Simulation summary

Within HSE06, AsSe2 (C2) is found to have a calculated least direct gap of 1.89 eV.
SrSmAlO4 (I4mm) was studied in HSE06 (remark: 4f levels left out), where its calculated least direct gap equals 5.21 eV.
Within HSE06, AsCeO₃ (No. 14) is found to have a calculated least direct gap of 3.67 eV.
AsNSr₂Zn (No. 11) was studied in HSE06, where its calculated least direct gap equals 1.54 eV and its calculated band gap with spin-orbit coupling equals 1.50 eV.
Ag₂S₂SeSn (No. 36) was studied in HSE06+D3, where its calculated least direct gap equals 1.15 eV, its calculated band gap with spin-orbit coupling equals 1.14 eV, its density equals 5.38 g/cm³ and its energy above competing phases equals 53 meV/atom.
Experiment gives Zn8O2(BO3)3(OH)3 (R32) a density of 3.956 g/cm³ (X-ray density, X-ray diffraction). Within r²SCANh, Zn8O2(BO3)3(OH)3 (R32) is found to have a calculated least direct gap of 4.13 eV, a density of 3.89 g/cm³ and an energy above competing phases of 28 meV/atom.
orthorhombic CaHfO₃ (No. 62) was studied in HSE06, where its calculated least direct gap equals 6.17 eV and its calculated band gap with spin-orbit coupling equals 6.11 eV.
MgMnO3 (R-3) was studied in HSE06, where its calculated least direct gap equals 4.31 eV, its density equals 4.41 g/cm³ and its energy above competing phases equals 3 meV/atom.